Crystal & System & Theory & Remark & Initial-state O 1s binding-energy shift (relative to its element's mean in the defect-free film) [eV] & Initial-state O 1s binding-energy shift (relative to the same atom without the defect) [eV] \\
\hline
non-crystalline InGaZnO$_{4}$ & O atom (neighbours Ga at 1.82 Å (which has 4 O), Zn at 1.92 Å (4 O), Zn at 2.01 Å (4 O); 3.04 Å from the defect) at an O vacancy holding two H (charge 0; as two H on metals; the missing O was bonded to 1 Ga and 3 Zn; nearest metals Zn at 1.7 Å, Zn at 1.9 Å, Zn at 2.5 Å, Ga at 3.1 Å and In at 3.4 Å) & r²SCAN & not checked against measurements; a learned potential made the glass; with the core hole its sign may differ & -0.46 & -0.63 \\